Simulation summary

SnGe4S2Te3 [Cm, no. 8] by r2SCAN-L (remark: doubtful: it relaxed to a cell whose proportions differ from the given one's by over 8%) => energy of formation -0.2 eV/atom
BaPb2O3 [Immm, no. 71] by HLE17 => calculated band gap 1.7 eV
Sc2AsTe [C2/m, no. 12] by DFT (PBEsol) => density of states within about 0.4 eV of the Fermi level 0.447 states/eV per atom, highest zone-centre vibration of the computed cell 255.8 cm⁻¹
In4AsP3 [Pm-3m, no. 221], +2% uniaxial strain along [110], other dimensions held by DFT (PBEsol) (remark: without LO-TO splitting) => top optical phonon 243 cm-1